| Crystal | Symmetry | Functional | Result |
|---|---|---|---|
| B2Pt6Sr | P6/mmm | mBEEF | electronic DOS in a window of about ±0.2 eV centered on the Fermi energy 0.269 states/eV per atom |
| NTi2Zn | Cmcm | HISS | electronic DOS in a window of about ±0.4 eV centered on the Fermi energy 0.358 states/eV per atom |